First-principles data

Pt migration along the Σ5 (210)[001] symmetric tilt grain boundary in fcc Rh by DFT-r2SCAN (remark: this method missed its lab check) => [001] diffusion activation energy, migration plus any defect formation 2.38 eV, [1-20] diffusion activation energy, migration plus any defect formation 2.58 eV, activation energy in the easiest direction minus the bulk value -1.22 eV, Qgb − Qv + E_seg (minimum over directions, E_seg < 0 for segregation) -1.51 eV
β-Si3N4(0001) surface terminated with 6.0 NH2 and 6.0 NH per nm², band of the scissor of NH2 bonded to Hf and Si (mixed with the scissor of NH2 bonded to Hf; scissor of NH2 bonded to Si; 2 modes per cell) at the reacting site before the step N-H* + N-Hf(NH2)3* → (N)2Hf(NH2)2* + NH3 (earlier: HfCl4 binds at N-H and loses Cl as HCl, then NH3 replaces the grafted group's Cl with NH2, releasing HCl (three times)), simulation cell of 1.5 nm² by DFT-PBEsol (remark: not checked against measurements; rough, from few k-points) => infrared band strength per cell, summed over the two in-plane axes 17 km/mol
aqueous-phase reaction between HOCl and GeH2(SiH3)2 forming HCl and GeH(OH)(SiH3)2, non-ionized species at 1 mol·L⁻¹ in pure water, solvent not modeled explicitly by PBE0-D3(BJ)/SMD//B3LYP-D4 (remark: checked against only a few measurements) => ΔG at 25 °C -258.2 kJ/mol
Ge–Sn oxidation reaction between HO2⁻ and the GeF3–SnH3 molecular cluster model of GeSn in aqueous solution, 3 additional explicit water molecules, 1 M etchant, stepwise oxidation by ωB97M-V/SMD//B3LYP-D4 (remark: this method missed its lab check; no saddle was found, so a constrained structure stands in for it) => ΔG of TS2 vs. separated reactants (Ge–O formation, 25 °C) 27.0 kJ/mol
α-cristobalite SiO2(101) with 4.9 single silanols per nm², band of the O-H stretch of weakly hydrogen-bonded OH bonded to Si (the higher in wavenumber of 2 such; 2 modes per cell) at the reacting site before the step O-H* + Ir(EtCp)(cod) → O-Ir(cod)* + EtCpH (cod = 1,5-cyclooctadiene), 1.6 nm² cell by rev-vdW-DF2 => ⟨d⟩ of the stretching bonds 0.976 Å
vacant Al site near the boundary between Al2O3 and Al0.25Ga0.75N(0001), 4.1-Å depth in Al0.25Ga0.75N relative to interface 2, (000-1) (N-polar) Al0.25Ga0.75N face adjoining Al2O3, bonded to 4 N atoms by DFT-HSE06 (remark: one site in one model; this method missed its lab check) => ET,vert(0→-1) − EV(Al0.25Ga0.75N) 2.06 eV, E_relax after vertical transition (0 → -1) 0.57 eV, ET,vert(-1→0) − EV(Al0.25Ga0.75N) 0.92 eV, E_relax after vertical transition (-1 → 0) 0.57 eV, configuration coordinate displacement ΔQ for the 0/-1 transition 1.5 amu^½ Å
fluorinated bixbyite Y2O3(111), with 3.1 bridging F per nm², O atom (in CHO2; bonded to C, and to Y of the surface) of reacted HCOOH (split into CHO2 (on Y) and H (on O)), coverage 0.52 per nm² by PBEsol ΔSCF on r²SCAN+rVV10 geometries (remark: not checked against measurements; other products may be lower) => O 1s binding energy shift relative to O bonded to C in gas-phase HCOOH -1.87 eV
CH3C(CH)C(CH2)CH3(a) → CH3C(CH)C(CH)CH3(a) + H(a) on RuAl(110)-Al/Ru by optB88-vdW//rev-vdW-DF2 (remark: not checked against measurements) => energy of reaction with all species adsorbed separately -0.18 eV